Calculated properties

crystal	system	theory	remark	result
amorphous phase of InGaZnO4 (270 K/ps quench)	O atom (neighbours Zn at 1.84 Å (which has 3 O), In at 2.09 Å (6 O), In at 2.11 Å (6 O); 3.0 Å from the defect) at an O vacancy (charge 0; the missing O was bonded to 1 In, 1 Ga and 2 Zn; nearest metals Ga at 1.7 Å, In at 1.8 Å, Zn at 2.5 Å, Zn at 2.6 Å and Ga at 3.4 Å)	r2SCAN ΔSCF	not checked against measurements; a learned potential made the glass	core-level O 1s binding-energy shift (relative to its element's mean in the defect-free film) -0.67 eV
OH-terminated α-cristobalite SiO2(101) bearing 4.9 single Si–OH groups per square nanometer	O atom (in C7H9O2Si; bonded to C and Si; accepting an H bond from O) of the adsorbed product of the step O-SiPh(OMe)2* + H2O → O-SiPh(OH)(OMe)* + MeOH (earlier: SiPh(OMe)3 binds at O-H and loses OMe as MeOH), adsorbed at a surface density of 0.61 × 10¹⁴ per cm²	HSE06 ΔSCF on r2SCAN+rVV10 geometries	not checked against measurements; the product may have lower forms	core-level O 1s binding-energy shift (relative to O bonded to C and Si in gaseous SiPh(OMe)3) 0.18 eV